DFT results

Compound; Case; Theory; Remark; Ionization energy from the bulk VBM at the positive polar surface [eV]; IE from the bulk valence band edge (P⁻ face) [eV]
substrate-free Hf0.5Zr0.5O2 film with a thickness of 5 cation layers, cut parallel to the (111) plane of the polar Pca21 crystal; polar axis c, Hf and Zr in alternate planes, with 1 × (O replaced by N on the positive face and H⁺ added on the negative face) per 45 Å² cell; r2SCAN+rVV10; "the same calculation in HSE06 missed its lab check; sensitive to the arrangement of H; the k-mesh can miss a band edge"; 7.13; 6.42